Q: What does RPBE give for a single Cu adatom on Cu(111) with In in a quarter of its top layer (remark: the same calculation in r2SCAN+rVV10 missed its lab check on metal adatoms; the added element's arrangement is assumed)?
A: The E_ads (vs. isolated atom, negative = bound) is -2.430 eV.